Calculated properties

formula & space group & case & functional & remark & result \\
\hline
wurtzite CdS & P63mc & Ti on Cd's site, with the pure elements as reservoirs & r²SCAN+rVV10 with HSE06 band edges & not checked against measurements & formation energy with the Fermi level at midgap -1.35 eV; preferred defect charge q with the electron chemical potential at mid-gap 2 e \\
α-Al$_{2}$O$_{3}$ & - & Al-site In, chemical potentials referenced to the elemental phases & HSE06 & not checked against measurements & formation energy with the Fermi level at midgap 5.17 eV; preferred defect charge q with the electron chemical potential at mid-gap 0.00 e; charge-state 0 formation energy (E$_{F}$ at the VB maximum) 5.17 eV; charge-state -2 formation energy (E$_{F}$ at the VB maximum) 20.00 eV \\